ZrGe5N8 (I-4), neutral missing Ge atom (V_Ge) (site 2 of 2), supercell size: 28 atoms
functional: TM
remark: doubtful: the cell, or its vacuum, may be too small for this result
total spin magnetic moment of the cell: 2 μ_B
largest single-site spin moment (m_max): 0.499 μ_B

Ga6Ti10N (P-31m)
functional: HSE06 hybrid DFT
N(E) within ~0.4 eV of EF: 0.619 states/eV per atom

HgZn2SSe2 (I-4m2), (100) surface, 8.0 Å film
functional: r2SCAN meta-GGA
computed bandgap energy: 1.36 eV

V2PdAgS4 (P-3m1), neutral Pd-on-Ag antisite, 32-atom cell
functional: WC
N(E) within ~0.4 eV of EF: 0.500 states/eV per atom